First-principles data

Compound  Symmetry  Case  Method  Result  experiment
rhombohedral chromium rhodium oxide Cr3Rh2O12  R-3  -  r²SCAN+U with independent particles and r²SCAN+U's gap, at long wavelengths  Δn(ω→0) in the IPA 0.021; static refractive index in the independent-particle approximation 3.06  -
tetragonal YPt2Be2 intermetallic  I4/mmm  -  LDA  ρ 11.47 g/cc; signed distance to the hull of all other phases (positive above) 52 meV per atom; total density of states (TDOS) at E_F 0.44 per eV per atom  -
hexagonal Hf2IrAl3 intermetallic  P63/mmc  (11-20) facet  r2SCAN  γ_surf 2.03 J m-2  -
trigonal YZr2Co3Sb2Te  P3m1  -  HSE06  calculated min. direct gap 1.69 eV  -
hexagonal Nb4BAs3  P63/mmc  spin-orbit: if heavy  linear response in r²SCAN  electron-phonon coupling strength from r²SCAN with any correction for spin-orbit interaction 0.18  -
CuAu-I ordered In0.5Ga0.5As  P-4m2  temperature: 300  Boltzmann equation in r²SCAN+rVV10  average lattice thermal conductivity at 300 K (r2SCAN+rVV10) 20.5 W m-1 K-1; lowest directional κ_L at 300 K (r2SCAN, phonon BTE) 18.62 W m-1 K-1; anisotropy factor κ_lat(max)/κ_lat(min) at T = 300 K from the BTE with the r2SCAN meta-GGA 1.15; average phonon linewidth-to-frequency ratio at 300 K from the Boltzmann transport equation with r2SCAN 0.83 %; proportion of κ_L due to wave-like phonon tunnelling at 300 K (Boltzmann equation, r2SCAN) 0.25 %  In0.5Ga0.5As (alloy, F-43m): thermal conductivity 0.05 W/(cm K) (polycrystal, lattice part, minimum of the alloy series)
ThP  Fm-3m  spin-orbit: if heavy  the bands' velocities (r²SCAN, with PBEsol's spin-orbit correction)  ħω_p (r2SCAN, incl. any SOC correction) 5.63 eV  -
rocksalt calcium monotelluride  Fm-3m  -  HSE06  HSE06 Fermi surface complexity factor for electrons 4; minimum eigenvalue of the electron effective mass tensor at the HSE06 level 0.36 m0; HSE06 electron effective mass along the heaviest direction 0.36 m0; minimum vertical separation between the two lowest conduction bands near the CBM (HSE06) 1.84 eV; assured electron Fermi-surface complexity factor N_v*K* at the HSE06 level 4; assured HSE06 electron DOS effective mass 0.91 m0  -
orthorhombic barium manganese telluride Ba2MnTe6  Amm2  -  r²SCAN+rVV10  net magnetic moment μ 0.00 Bohr magnetons per atom  -
orthorhombic SiPF7  Pmn21  -  r²SCAN+rVV10  ρ 2.35 g/cc; signed distance to the hull of all other phases (positive above) 21 meV per atom; atomization energy per atom 4.62 eV per atom  -
monoclinic Ag3In8Ga intermetallic  C2  (130) facet  r2SCAN  γ_surf 0.63 J m-2  -
zeta′-Au5Sn(11-20) surface  -  -  r2SCAN  γ_surf 0.63 J m-2  -
rhombohedral LiGa4GeO8  R3m  -  r2SCAN  ρ 5.65 g/cc; atomization energy per atom 4.76 eV per atom; total density of states (TDOS) at E_F 0.09 per eV per atom  -
hexagonal protactinium osmium boride PaOs3B(0001) surface  P63/mmc  -  r²SCAN+rVV10  γ_surf 2.63 J m-2  -
La2O2Se  I4/mmm  gap: HSE06, wavelength: 193, period: 100, width: 30, height: 150  Meep, on r²SCAN with the gap of HSE06  wire-grid polarizer extinction ratio at 193 nm 39.5 dB; WGP transmission T (λ = 193 nm) 26 %  -
orthorhombic HfGe2 (hafnium digermanide)  Fddd  (311) facet  r2SCAN  γ_surf 1.41 J m-2  -
orthorhombic cadmium vanadium oxide CdV4O11  Cmcm  temperature: 300  HSE06  c-axis lattice thermal conductivity at 300 K from the Boltzmann transport equation with HSE06 1.48 W m-1 K-1  -
orthorhombic manganese antimonide Mn3Sb  Cmcm  double counting: fixed, bands: r2scan, kelvin: 600  r²SCAN+DMFT at 600 K with no U on the anions and a fixed double counting  resistivity change with the assumed scattering rate scaled by 0.1 0.00 %; thermoelectric power factor S²σ of the paramagnetic phase at 600 K from DMFT 0.2 μW/(cm K²); paramagnetic-state electron thermal conductivity at 600 K from dynamical mean-field theory 6.1 W m-1 K-1  -
trigonal potassium calcium copper antimonide KCaCu2Sb2  P-3m1  -  r²SCAN+rVV10  average volume per atom 26.0 Å3/atom  -
orthorhombic Sc2NbRu3 intermetallic  Cmmm  -  r2SCAN  shear modulus 91 GPa; tensile modulus 235 GPa  -
monoclinic VO(OH) (vanadium(III) oxyhydroxide)  Pc  -  r²SCAN+U  ρ 4.19 g/cc; signed distance to the hull of all other phases (positive above) 13 meV per atom  VO(OH) (montroseite, Pnma): density 4 g/cm³
tetragonal zinc gold gallium telluride Zn2AuGaTe4  I-42m  temperature: 600, bands: hse06, carriers: holes, doping: 19  perturbation theory (r²SCAN)  electronic dielectric constant supplied to AMSET 10.4  -
tetragonal niobium tungsten silicide Nb4WSi3(210) surface  I4/mcm  -  r2SCAN  γ_surf 2.61 J m-2  -
Ni2Zr3S6  P31m  -  r²SCAN+rVV10  shear modulus 52 GPa; tensile modulus 132 GPa  -
rhombohedral platinum boride Pt3B2  R-3c  -  r2SCAN  ρ 16.41 g/cc; signed distance to the hull of all other phases (positive above) 10 meV per atom; atomization energy per atom 6.13 eV per atom; total density of states (TDOS) at E_F 0.13 per eV per atom  -
trigonal ordered CdTe0.25S0.75  P3m1  -  HSE06  calculated min. direct gap 0.76 eV  -
rhombohedral magnesium platinum oxide Mg2Pt3O8  R3m  -  r2SCAN  average volume per atom 12.2 Å3/atom  -
orthorhombic ZnInGeN3(301) surface  C2221  -  r²SCAN+rVV10  γ_surf 2.03 J m-2  -
tetragonal Ba2Ti2Fe2As4O  I4/mmm  -  r2SCAN  formation enthalpy -1.30 eV per atom  -
ilmenite-type TlSbO3  -  -  HSE06+D3  formation enthalpy -1.27 eV per atom  -
NbSe2  P63/mmc  -  r2SCAN  plasma frequency anisotropy ω_p,mid/ω_p,max along the principal axes 1; solar absorptivity of a planar surface 65 %; visible light transmittance of a film 10 nm thick 49 %; Q_LSP (−ε′/ε″) at 633 nm 0.00; reflectance at 633 nm 29 %; reflectance difference between polarizations at 633 nm 3 points  -
orthorhombic copper(II) tantalate  Pmmm  -  r²SCAN+U  formation enthalpy -2.67 eV per atom  -